Computed values

r2SCANh predicts that ordered Mg<sub>0.5</sub>Cd<sub>0.5</sub>S [R3m, no. 160] (remark: doubtful: it includes the strain energy of another functional's geometry) has an E − E(P-4m2) of 3.30 meV atom⁻¹.